Simulation summary

compound; symmetry; theory; remark; result
TaNb2Mo3; P4/mmm, no. 123; SevenNet-0 (machine-learned potential); -; "elastic stiffness coefficient c44 33.19 GPa; ν_VRH 0.422; longitudinal wave speed cL in a polycrystal 5.114 km/s; vt (polycrystal) 1.881 km/s; θD^el 247.3 K"
sodium diselenide (NaSe); P6_3/mmc, no. 194; LDA; -; "elastic stiffness coefficient c44 13.15 GPa; ν_VRH 0.328; longitudinal wave speed cL in a polycrystal 3.567 km/s; vt (polycrystal) 1.804 km/s; θD^el 209.9 K"
Ni2CuAl2; P3m1; EAM (force field); -; "elastic stiffness coefficient c44 21.53 GPa; ν_VRH 0.413; longitudinal wave speed cL in a polycrystal 4.883 km/s; vt (polycrystal) 1.883 km/s; θD^el 258.1 K"
CoNiCu2; P-6m2, no. 187; EAM (force field); -; "elastic stiffness coefficient c44 47.90 GPa; ν_VRH 0.294; longitudinal wave speed cL in a polycrystal 4.950 km/s; vt (polycrystal) 2.675 km/s; θD^el 393.7 K"
NbIr5Ga4; P4/mmm, no. 123; SevenNet-l3i5 (machine-learned potential); -; "elastic stiffness coefficient c44 30.20 GPa; ν_VRH 0.415; longitudinal wave speed cL in a polycrystal 4.381 km/s; vt (polycrystal) 1.668 km/s; θD^el 229.3 K"
FeNi6; R-3, no. 148; EAM (force field); -; "elastic stiffness coefficient c44 86.48 GPa; ν_VRH 0.291; longitudinal wave speed cL in a polycrystal 6.115 km/s; vt (polycrystal) 3.321 km/s; θD^el 501.4 K"
Sr5O4; I4/m, no. 87; SevenNet-0 (machine-learned potential); -; "elastic stiffness coefficient c44 31.76 GPa; ν_VRH 0.260; longitudinal wave speed cL in a polycrystal 4.636 km/s; vt (polycrystal) 2.640 km/s; θD^el 319.9 K"
chalcopyrite CuBSe2; I-42d, no. 122; r2SCAN; -; "elastic stiffness coefficient c44 69.25 GPa; ν_VRH 0.266; longitudinal wave speed cL in a polycrystal 5.465 km/s; vt (polycrystal) 3.088 km/s; θD^el 398.4 K"
PdPt3Te8; R-3, no. 148; r2SCAN; doubtful: differences from other cells or methods may come from unequal k-meshes, smearings or other settings; elastic stiffness coefficient c44 32.37 GPa
Nb5CrMn4; P4/mmm, no. 123; PET-OMat-S (machine-learned potential); -; "elastic stiffness coefficient c44 59.26 GPa; ν_VRH 0.326; longitudinal wave speed cL in a polycrystal 6.104 km/s; vt (polycrystal) 3.101 km/s; θD^el 423.4 K"
TiCo5Al4; P4/mmm, no. 123; MACE-MPA-0 (machine-learned potential); -; "elastic stiffness coefficient c44 122.0 GPa; ν_VRH 0.275; longitudinal wave speed cL in a polycrystal 6.972 km/s; vt (polycrystal) 3.887 km/s; θD^el 564.0 K"
MgHgZn2Te4; I-4, no. 82; PBEsol; -; "elastic stiffness coefficient c44 23.61 GPa; ν_VRH 0.327; longitudinal wave speed cL in a polycrystal 3.391 km/s; vt (polycrystal) 1.721 km/s; θD^el 183.3 K"
Pd2CuIn; I4/mmm, no. 139; PET-OMat-S (machine-learned potential); -; "elastic stiffness coefficient c44 65.42 GPa; ν_VRH 0.347; longitudinal wave speed cL in a polycrystal 4.362 km/s; vt (polycrystal) 2.114 km/s; θD^el 282.5 K"
Y2PdSe; R-3m, no. 166; SevenNet-l3i5 (machine-learned potential); -; "elastic stiffness coefficient c44 23.67 GPa; ν_VRH 0.379; longitudinal wave speed cL in a polycrystal 3.610 km/s; vt (polycrystal) 1.596 km/s; θD^el 182.4 K"
YScTe; P4/nmm, no. 129; PET-OMat-S (machine-learned potential); -; "elastic stiffness coefficient c44 37.56 GPa; ν_VRH 0.297; longitudinal wave speed cL in a polycrystal 4.410 km/s; vt (polycrystal) 2.372 km/s; θD^el 268.9 K"
Co2Cu5; I4/mmm, no. 139; MEAM (force field); -; "elastic stiffness coefficient c44 75.86 GPa; ν_VRH 0.333; longitudinal wave speed cL in a polycrystal 5.077 km/s; vt (polycrystal) 2.538 km/s; θD^el 374.1 K"